When Sr3YB3O9 (#148) (at 300 K) is calculated with r2SCAN meta-GGA, the median free path (heat carriers) is 9.8 nm, the median speed (heat carriers) is 2.6 km/s and the median lifetime (heat carriers) is 2.9 ps.
We ran HSE06 hybrid DFT on holes in KNdPdO3 (C2/m) and found that its Seebeck coefficient at 300 K (doping 1e+18 per cm³) is 726 μV/K, its Seebeck coefficient at 300 K (doping 1e+19 per cm³) is 527 μV/K, its Seebeck coefficient at 300 K (doping 1e+20 per cm³) is 329 μV/K and its Seebeck coefficient at 300 K (doping 1e+21 per cm³) is 133 μV/K.
When perovskite MgKF3 (#221) is calculated with r2SCAN meta-GGA, the energy above hull is 0.0 meV/atom, the cohesive energy is 4.62 eV/atom and the density is 3.17 g/cm³. In experiments on it, the density is 3.2 g/cm³.
When electrons as charge carriers in CuAg2AsS4 (#82) is calculated with r2SCAN with spin–orbit coupling (remark: The undoped crystal's own electrons and holes change the coefficient by 10 μV/K or more up to 10¹⁸ per cm³ at 600 K and up to 10¹⁹ at 900 K, and the second set's often at heavier doping and lower temperature too. Those values hang on the gap, and on giving electrons and holes the same relaxation time. r2SCAN usually makes a gap too narrow. HSE06 gives these bands a gap of 1.34 eV), the Seebeck coefficient at 900 K (doping 1e+18 per cm³) is -214 μV/K, the Seebeck coefficient at 900 K (doping 1e+19 per cm³) is -281 μV/K, the Seebeck coefficient at 900 K (doping 1e+20 per cm³) is -187 μV/K and the Seebeck coefficient at 900 K (doping 1e+21 per cm³) is -104 μV/K.